Calculations on the reaction HCOOH* + Cl* → HCOO* + HCl* on Mo(110) precovered with 8.0 Cl per nm² (1.12 nm² cell) with harmonic transition-state theory on optB88-vdW//rev-vdW-DF2 (remark: the same calculation in rev-vdW-DF2 missed its lab check on clean surfaces' barriers; the layer rearranges into a higher form than its reference, and a lower one may exist; the barrier may be far too high, as the path may not begin at the reactant's lowest pose; may be too fast, as any rise to the separated fragments isn't counted) yield a log10 k_fwd (s⁻¹ per site, unit coverages) at 200 °C of 3.1, a log10 k_fwd (s⁻¹ per site, unit coverages) at 300 °C of 5.1 and a log10 k_fwd (s⁻¹ per site, unit coverages) at 400 °C of 6.5.
Calculations on CCHCHCC* dissociation to CHCHCC* + C* on β-Mo2N(001) (Mo/N termination) with harmonic transition-state theory on RPBE//rev-vdW-DF2 yield a log₁₀ of the forward rate constant k_f (s⁻¹) at 200 °C of 1.8, a log₁₀ of the forward rate constant k_f (s⁻¹) at 300 °C of 3.6, a log₁₀ of the forward rate constant k_f (s⁻¹) at 400 °C of 4.9 and a log₁₀(k_−1/s⁻¹), reverse step, per site with θ = 1 for each reacting adsorbate, T = 300 °C of 1.1.
Calculations on the reaction between an adsorbed hydrogen atom and adsorbed Ti(CH3CH(CH2)CH3)I3 yielding surface-bound TiI3 and CH3CH(CH3)CH3 on the aluminum-terminated Al3Ti(110) surface with harmonic transition-state theory on RPBE//rev-vdW-DF2 (remark: the path may rise further; only an estimate, as no saddle converged) yield a log10 k_fwd (s⁻¹ per site, unit coverages) at 200 °C of 8.0, a log10 k_fwd (s⁻¹ per site, unit coverages) at 300 °C of 8.9, a log10 k_fwd (s⁻¹ per site, unit coverages) at 400 °C of 9.6 and a log₁₀(k_−1/s⁻¹), reverse step, per site with θ = 1 for each reacting adsorbate, T = 300 °C of -2.8.
Calculations on Si3H8(ads) → SiH3SiH2(ads) + SiH3(ads) on NiSi(010) (Ni–Si termination, axis order b < a < c) with harmonic transition-state theory on RPBE//rev-vdW-DF2 (remark: an adsorbate has partly split) yield a log₁₀ of the forward rate constant k_f (s⁻¹) at 200 °C of 4.0, a log₁₀ of the forward rate constant k_f (s⁻¹) at 300 °C of 5.4 and a log₁₀ of the forward rate constant k_f (s⁻¹) at 400 °C of 6.3.